DFT results

PBEsol run on TiZr4In [P2/m] finished: volume per atom = 21.0 Å³ per atom
r2SCAN+SOC run on ScHfZrAl3 [Imm2] (remark: doubtful: it includes the strain energy of another functional's geometry) finished: mixing energy relative to ScZr2Al3 and ScHf2Al3 in the Imma structure = -0.005 meV/atom
HISS run on WGe2 [I4/mmm], Ag substituting for Ge, 1 in 18 finished: electronic density of states near the Fermi level (within about 0.4 eV) = 0.259 states/eV per atom
HSE06 run on Mg2La3In4 [C2/m], neutral lanthanum-site vacancy (site 2 of 2), 36 atoms/cell finished: electronic density of states near the Fermi level (within about 0.4 eV) = 0.529 states/eV per atom